Simulation summary

initially clean monoclinic ZrO₂(1̄11) with 6.8 HCl per nm² adsorbed, 1.33 nm² cell by r²SCAN+rVV10 (remark: a rebuilt layer, which a real surface needn't reach; from a provisional projection) => mean ICOHP of the intact back bonds to Zr before the modification (surface O bonded to 1 H of the added atoms) -3.96 eV, mean ICOHP of the intact back bonds to Zr after the modification (surface O bonded to 1 H of the added atoms) -3.03 eV